Computed values

formula & space group & case & functional & computed E_gap [eV] & measured \\
\hline
SiGeN2O & P21 & - & GLLB-SC & 6.16 & - \\
Ta3Zr2CrN6 & P3m1 & - & revPBE & 0.00 & - \\
GaAl2PAs2 & P3m1 & - & TASK & 2.28 & - \\
ordered Hg0.5Zn0.5Te & P3m1 & (0001) plane strained biaxially by +1.5% & r2SCAN & 0.24 & - \\
ordered AlAs0.5Sb0.5 & Cm & ordered, space group Cm, 61% unlike pairs & HSE06@PBE & 1.61 & - \\
cubic BaTiO3 & Pm-3m & strained +1.12% in shear between [001] and [110] & PBEsol0 & 3.72 & unstrained BaTiO3 (Pm-3m): band gap = 3.41 eV (thermal gap from high-temperature equilibrium conductivity (above 600 C), conductivity minimum vs PO2) \\
intermetallic Sc2MgTl & Fm-3m & lattice parameters set to Li2MgTl values & LDA (VWN) & 0.00 & - \\
ordered WSe1.5Te0.5 & - & free-standing 2D crystal, uniaxially strained in-plane by +0.75%, normal to a shortest lattice vector & PBE0@PBE & 2.49 & - \\